DFT results

Within DFT-r2SCAN, BaAg2Ge2 (I4/mmm) is found to have a lattice constant a of 4.630 Å and a lattice constant c of 10.72 Å. Measurements on BaAg2Ge2 (I4/mmm) find a = 4.58, c = 10.69 Å (ThCr2Si2 type).

TaMn4Cd (F-43m) was studied in DFT-PBEsol, where its lattice constant a equals 6.749 Å, its density equals 11.09 g/cm³, its mean distance to the nearest neighbour equals 2.513 Å and its mean distance from Mn to its 6 nearest neighbours equals 2.386 Å.

As substituting for Se (site 3 of 3) in Ge2SSe3 (Cm) (16.7% As) was studied in r2SCAN+D3(BJ), where its lattice constant a equals 10.85 Å, its lattice constant b equals 6.073 Å, its lattice constant c equals 5.997 Å, its mean distance from the doped site to its 2 nearest neighbours equals 2.431 Å and its change in volume per atom equals -1.345 %.

Within DFT-PBEsol, F substituting for O (site 5 of 6) in Sr4Hf3TiO12 (P-1) (1 in 24) is found to have a lattice constant a of 5.699 Å, a lattice constant b of 5.708 Å, a lattice constant c of 8.075 Å, a mean distance from the doped site to its 2 nearest neighbours of 2.207 Å and a change in volume per atom of 0.598 %.